DFT results

crystal; system; functional; remark; result
surface-hydroxylated (0001) α-Al2O3 (areal density of bridging OH = 15.3 nm⁻²); "Al atom (in C4H10AlO; bonded to O and C, and to 2 O of the surface) of the adsorbed product of the step O-AlEt2* + H2O2 → O-AlEt(OEt)* + H2O (earlier: AlEt3 monomer binds at O-H and loses Et as C2H6), adsorbed at an areal density of 0.73/nm²"; HSE06 ΔSCF on r²SCAN+rVV10 geometries; "not checked against measurements; the product may have lower forms"; shift in Al 2p3/2 binding energy from that of Al bonded to 3 C in triethylaluminium vapour -1.54 eV
clean monoclinic HfO2(001) slab; Al atom (bonded to 3 Cl, and to 2 O of the surface) of intact adsorbed AlCl3, adsorbed at an areal density of 0.95/nm²; PBEsol ΔSCF on r²SCAN+rVV10 geometries; "not checked against measurements; the surface is metastable, as it has a lower form; at best metastable, as a reacted form is lower"; Al 2p3/2 core-level shift with respect to Al bound to 3 Cl atoms in gaseous AlCl3 -2.84 eV